DFT results

intermetallic V6AuAl (Pm-3) was studied in r2SCAN, where its cell volume per atom equals 14 Å3/atom.
Within r2SCANh, copper mercury zinc oxide (CuHg8Zn7O16) (P-1) is found to have a cell volume per atom of 13 Å3/atom.